## CdSiN2 (P3m1), on the lattice of ZnSiN2
PBE+D3 results
computed smallest direct gap: 0.206 eV

## Sn₇ZnO₈ (Pmm2, No. 25), -1.5% biaxial strain in the (001) plane
PBE+D3(BJ) results
computed smallest direct gap: 1.289 eV

## orthorhombic BaTiO₃, +3% uniaxial strain along [010]
GW (G0W0@PBE) results
computed smallest direct gap: 4.458 eV
expt.: unstrained BaTiO3 (tetragonal, P4mm): smallest direct gap 3.05 eV (single crystal, 298 K, from k^2 extrapolation, optical absorption edge)

## KLiSe2 (P63/mmc), on the lattice of KLiS2
HSE06 results
computed smallest direct gap: 1.003 eV

## In2SeS (R3m), +1.5% biaxial strain in the (0001) plane
PBE+D3 results
computed smallest direct gap: 0.204 eV

## KLaZr₂O₆ (I4̄2m, No. 121), -1.2% biaxial strain in the (001) plane
r2SCAN+rVV10 results
computed smallest direct gap: 4.348 eV

## TaO2Br (P4/mmm)
PBE results
computed smallest direct gap: 1.988 eV

## InI (Cmcm)
GW (G0W0@PBE) results
computed smallest direct gap: 2.077 eV